Calculations on TiIn3Hg2Cl6 in C2/m with hybrid DFT (HSE06) yield a theoretical band gap of 0.00 eV.
Calculations on Sr3SeF3 in R-3 with hybrid DFT (HSE06) yield a theoretical band gap of 1.32 eV.
Calculations on UTlKO4 in I4mm with hybrid DFT (HSE06) yield a theoretical band gap of 3.66 eV.
With hybrid DFT (HSE06), we obtain for VCrLa2S6 in P21/c a theoretical band gap of 1.73 eV.